compound  symmetry  system  method  remark  result
amorphous form of InGaZnO₄  -  O atom (bonded to 3 In; 2.50 Å from the defect) at an O vacancy (charge 0; the missing O was bonded to 3 In and 1 Ga; nearest metals In at 1.7 Å, In at 2.2 Å, Ga at 2.2 Å, In at 2.3 Å and Ga at 3.5 Å)  HSE06 on r2SCAN geometries  such values missed their lab check; a learned potential made the glass; it may ionize in a larger cell  NQCC C_Q for ¹⁷O 6.38 MHz
the gas-phase reaction WO2F2 + NH3 → WO2F(NH2) + HF  -  -  ωB97M(2)//PBE0-D3(BJ)  not checked against measurements  molar enthalpy of reaction, Δ_rH_m, at 298 K 31.5 kJ/mol
loss of one H atom from adsorbed CH₃CHCH to the surface, forming CH₃CCH* and H*, on Si-terminated TaSi₂(101̄2)  -  -  rev-vdW-DF2  not checked against measurements  surface reaction energy ΔE, each adsorbate in its own cell -0.05 eV
NiAl  Pm-3m  Fe migration by the vacancy mechanism, on Ni's site, paired with a vacancy of Ni  r2SCAN  this method missed its lab check; an upper bound  E_a for diffusion at constant c_v 2.82 eV
h-BN-like Al₀.₈₃Sc₀.₁₇N with 50% Ga substitution on the cation sublattice, layers constrained to be planar  -  stress-free, one quasi-random Ga24Al16Sc8N48 cell  HSE06 on r2SCAN+rVV10 geometries  not checked against measurements  relative energy with respect to the wurtzite phase 287.9 meV per formula unit
beta-gallium(III) oxide  C2/m  nearest-neighbor V_Ga–Ti_Ga pair, charge 0, spin 1, on the Ga site with 4 O at a mean 1.84 Å and the Ga site with 4 O at a mean 1.84 Å, about C2h symmetry, nucleus: Ga with 4 O at 1.83 to 1.88 Å, 3.25 Å from the atom with the most spin, mean of 4 alike  HSE06  the isotropic part lacks core polarization  ⁶⁹Ga principal hyperfine coupling constant (smallest in magnitude) -1.14 MHz; ⁶⁹Ga A-tensor eigenvalue of intermediate magnitude -1.70 MHz; largest-magnitude principal value of the ⁶⁹Ga hyperfine tensor -1.78 MHz
adsorbed SiH₄ + adsorbed Br → adsorbed SiH₃ + adsorbed HBr on Si-terminated C54-TiSi₂(111)  -  -  rev-vdW-DF2  -  Si–H distance in the transition state, breaking bond 2.28 Å; forming H-Br bond distance at the TS 1.60 Å; magnitude of the imaginary frequency at the transition state in the rigid-slab approximation 78 cm-1; total net Bader charge of the adsorbed species in the TS geometry -0.33 e; zero-point energy correction to the forward activation energy -0.10 eV
hydroxylated monoclinic HfO2(-111), with 2.3 terminal OH and 2.3 bridging OH per nm²  -  surface O atom (bonded to Hf, and to Hf of the adsorbate; accepting an H bond from O; level with the adsorbate-free surface's top heavy atom) beside the adsorbed product of the step O-Hf(NEtMe)3* + O3 → O-Hf(NEtMe)2(NMeCHMe-OOOH)* (earlier: Hf(NEtMe)4 binds at O-H and loses NEtMe as HNEtMe), coverage 0.76 per nm²  PBEsol ΔSCF on r2SCAN+rVV10 geometries  its lab check passed, but had no case like this; the product may have lower forms  O 1s core-electron binding energy (CEBE) from the adsorbate-free substrate's vacuum level on a scale anchored to one measured line 535.23 eV; oxygen 1s core-electron binding energy shift (ΔCEBE) from the same level in the substrate -0.12 eV
bare Cu(111)  -  RuO4 adsorbed on a full inhibitor layer of methanesulfonic acid (bound by MeSO3H → CH3SO3* + ½ H2; 5.4 per nm²), less one molecule per cell,, 1.48 nm² cell  r2SCAN+rVV10  the inhibitors move aside, over an unknown barrier; the reference layer relaxed to a lower form  d(O_ads–Cu_surf), shortest 2.00 Å; vertical distance of the precursor's Ru above the undisturbed layer's highest heavy atom -1.0 Å; net QTAIM (Bader) charge of the adsorbed species -1.01 e
quartz (silica)  P3₂21  migration of the K interstitial, path: the lowest for long-range travel along one line, charge +1  HSE06  not checked against measurements  activation energy for migration 0.02 eV
the reaction W(C2H5)F2* → WF2* + C2H5* on W(110)  -  -  harmonic transition-state theory on r2SCAN+rVV10//rev-vdW-DF2  the same calculation in rev-vdW-DF2 missed its lab check on barriers  log10 of the rate constant of the forward reaction in s⁻¹ at 200 °C 7.0; log10 of the rate constant of the forward reaction in s⁻¹ at 300 °C 8.1; log10 of the rate constant of the forward reaction in s⁻¹ at 400 °C 8.8; lg(k_rev/s⁻¹) at 300 °C, site-normalised, unit coverages 4.2
MoO₂(C₂H₄)Br/Mo(110) adsorption system  -  -  rev-vdW-DF2  -  d(C–H) in the adsorbate 1.15 Å; d(Mo–C) in the adsorbate 2.38 Å; intra-adsorbate C–C bond length 1.48 Å; d(Mo–H) in the adsorbate 2.11 Å; maximum Mo-O bond length within the adsorbate 2.15 Å
O elimination from cyclo[CH(O)CHCHCHCHCH]* to give C₆H₆* and O* on the (101̄5) facet of Ru  -  -  rev-vdW-DF2  this method missed its lab check  forward barrier E_a,fwd, referenced to the adsorbed reactant 0.53 eV
gas-phase reaction Zr(MeCp)2Me(OMe) + H2O → Zr(MeCp)2Me(OH) + MeOH  -  -  CCSD(T)//PBE0-D3(BJ)  not checked against measurements  molar enthalpy of reaction, Δ_rH_m, at 298 K 14.9 kJ/mol
amorphous In-Ga-Zn oxide (In:Ga:Zn = 1:2:1)  -  O atom (bonded to 3 Ga at 1.84 to 1.93 Å) (the higher in coupling of 2 such), defect-free, quenched sample 3  LAK on r2SCAN geometries  such values missed their lab check; a learned potential made the glass  NQCC C_Q for ¹⁷O 5.51 MHz
Si substituting for Ni at the (111) twin boundary in MnP-type NiSi  -  one antisite atom per 1.14 nm²  PBEsol  not checked against measurements; the cut leaves faces that lie above the crystal's plain ones  Rice-Wang strengthening energy per antisite atom (positive = strengthening, negative = embrittling), antisite atom at its most stable site on either fracture surface -1.63 eV
a-SiCN:H with 39 at.% H (modeled as Si₃₆N₂₂C₂₈H₅₄)  -  reaction Si-H + HBr → Si-Br + H2 of one molecule with one Si-H bond, at one 1.47 Å bond picked as typical, with the attacked Si bonded to 1 H and 3 N, and the leaving H to 1 Si, with the molecule beside it, before it reacts  r2SCAN+rVV10  the glass is a bond-switching model  Bader charge on Si at the site of attack 2.98 e; Bader charge on the leaving H atom -0.66 e; Bader effective charge of the Br atom originating from the molecule -0.26 e; Bader charge q(H) of the transferred atom 0.20 e
krypton–hafnium neutral-atom pair in isolation  -  lowest electronic state found, spin-unrestricted  scalar-relativistic Hartree-Fock  unlike r2SCAN's  number of excess majority-spin electrons at a distance of 0.4 Å 2; number of excess majority-spin electrons at a distance of 0.5 Å 2; number of excess majority-spin electrons at a distance of 1.2 Å 4; number of excess majority-spin electrons at a distance of 1.3 Å 2; number of excess majority-spin electrons at a distance of 1.4 Å 2; number of excess majority-spin electrons at a distance of 1.5 Å 2
Ru interstitial in a-W₅₀Si₂₀N₃₀  -  relaxed from the largest voids, mean over sites  r2SCAN  this method missed its lab check; a learned potential made the glass; single hops understate the barrier to diffusion  min E_m (single hop) 1.39 eV; solution energy at the saddle point of the lowest-barrier hop, relative to bulk Ru 1.62 eV
4H-SiC with SiO₂ films on its polar faces  -  C atom (bonded to 1 H at 1.08 Å and 3 Si at 1.86 to 1.87 Å; bonded to the added H; 3.9 Å into the 4H-SiC from the interface at the Si face (0001) of 4H-SiC) at a Si vacancy with added 4 H (charge 0; 3.2 Å into the 4H-SiC from the interface at the Si face (0001) of 4H-SiC) in a stack  HSE06 ΔSCF  atoms' shifts narrowly missed their lab check; one small model of the interface  C 1s XPS chemical shift from the mean binding energy in the defect-free 4H-SiC interior -0.01 eV
non-crystalline In-Ga oxide of metal composition In:Ga = 1:5  -  O atom (bonded to 4 Ga at 1.87 to 2.15 Å), defect-free, quenched sample 1  r2SCAN  such values missed their lab check; a learned potential made the glass  NQCC C_Q for ¹⁷O 3.66 MHz; quadrupolar asymmetry 0.53
the gas-phase oxidative addition RhCl(CO) + N2H4 → Rh(NH2)2Cl(CO)  -  -  PBE0-D3(BJ)//ωB97X-D3(BJ)  the same calculation in ωB97M-V missed its lab check on activation energies; spin-contaminated; a far lower saddle may exist  enthalpy of activation at 298 K (singlet pathway, from separated reactants) 66.0 kJ/mol
amorphous Si₃N₄ with 4.3 NH₂ and 4.3 NH per 100 Å² of surface  -  reaction [C6H5S]* + Ru(tmm)(CO)3 → [C6H5S]Ru(tmm)(CO)2* + CO (Ru(tmm)(CO)3 = tricarbonyl(trimethylenemethane)ruthenium) at a full inhibitor layer of benzenethiol (bound by PhSH + NH2* → C6H5S* + NH3; 3.4 per nm²), less one molecule per cell,, 1.16 nm² cell, gas at 10 Pa  transition-state theory on HSE06-D3(BJ)//r2SCAN+rVV10  not checked against measurements; its edge-sharing tetrahedra may be unusually reactive; no saddle was found; one patch of a glass that a learned potential made; the products lie above the transition state; the slab has a lower form; with estimated vibrations  log10 of the reactive sticking probability at 250 °C -19.3
CH2CHC adsorbed on Si-terminated ZrSi2(021) (axes c < a < b)  -  -  rev-vdW-DF2  this method missed its lab check  formation energy with CH₄(g) and H₂(g) as reference states 2.83 eV
gas-phase reaction B(NEtMe)3 + NH3 → B(NH2)(NEtMe)2 + HNEtMe  -  -  transition-state theory on CCSD(T)//PBE0-D3(BJ)  not checked against measurements; the barrier from the reactants' complex may be much higher  log10 of the pseudo-first-order rate coefficient (s⁻¹) at 200 °C under 100 Pa of the co-reactant -11.4; log10 of the pseudo-first-order rate coefficient (s⁻¹) at 300 °C under 100 Pa of the co-reactant -9.0; log10 of the pseudo-first-order rate coefficient (s⁻¹) at 400 °C under 100 Pa of the co-reactant -7.3
cleavage of the Si–O bond in Si(CH₃)(OH)₂-OH, a molecular model of low-k organosilicate glass, by the HF₂⁻ ion in water  -  3 further explicit waters, etchant at 1 mol/L, associative path  ωB97M-V/SMD//B3LYP-D4  this method missed its lab check  electronic energy of the silicon–oxygen bond cleavage transition state (TS3) referenced to the infinitely separated reactants -33.2 kJ/mol; electronic energy of the post-reaction complex with respect to the separated reactants -65.9 kJ/mol
amorphous MgSiO₃ network  -  reaction Si-O + NH3 → Si-NH2 + H-O of one molecule with one Si-O bond, mean over 3 typical bonds  PBE0-D3(BJ) on r2SCAN+rVV10 geometries  barely checked against measurements; a learned potential made the glass; probably about 0.2 eV too low, to judge by coupled cluster on molecules; the search is unsure in glasses with a metal; at some sites the attacked bond doesn't fully break  transition state energy E_TS (referenced to the free gas and pristine glass) 2.50 eV
reaction Ti(HN(CH3)2)(N(CH3)2)N* → Ti(N(CH3)2)N* + HN(CH3)2* on N/Ti-terminated TiN(100)  -  -  optB88-vdW//rev-vdW-DF2  this method puts whole depositions too far uphill  surface reaction energy ΔE, each adsorbate in its own cell 0.55 eV
Cl substituting for Ru at the Σ9 (221)[1-10] symmetric tilt grain boundary in CsCl-type RuAl  -  one solute atom per 0.80 nm²  PBEsol  not checked against measurements; the solute relaxes over 1 Å off that site  segregation energy at the most stable site, relative to a substitutional site in bulk RuAl (negative = favorable segregation) -1.67 eV
B3 aluminum arsenide  -  Clᵢ, in the lowest form on its migration path  HSE06  not checked against measurements  relaxation volume ΔV_rel of the +1 charge state, Fermi energy at the valence band edge 22.4 Å3; relaxation volume ΔV_rel of the +1 charge state, Fermi energy at the conduction band edge 18.9 Å3
CH₃C(C)NH₂/Co(0001) adsorption system  -  -  rev-vdW-DF2  -  d_min(C–Co), adsorbate C to surface Co 1.87 Å; d_min(N–Co), adsorbate N to surface Co 2.08 Å; longest C–C bond in the adsorbed species 1.50 Å; maximum C-H bond length within the adsorbate 1.11 Å; d(C–N) in the adsorbate 1.48 Å; d(N–H) in the adsorbate 1.03 Å
3C-SiC  F-43m  Ga on C's site, charge -1, no free-carrier scattering  PBEsol (partly with r2SCAN force constants) + T-matrix and Boltzmann transport  the same calculation in r2SCAN missed its lab check on dopants that give free carriers; the defect's scattering is probably a little low; may not be converged in the phonon mesh  lattice thermal conductivity at 300 K for a defect concentration of 1 × 10¹⁷ cm⁻³ 479 W m⁻¹ K⁻¹; lattice thermal conductivity (LTC) with 1 × 10^18 defects/cm^3 at T = 300 K 452 W m⁻¹ K⁻¹; lattice thermal conductivity at 300 K for a defect concentration of 1 × 10¹⁹ cm⁻³ 353 W m⁻¹ K⁻¹; lattice heat conductivity for 1 × 10²⁰ defects per cubic centimetre at 300 K 188 W m⁻¹ K⁻¹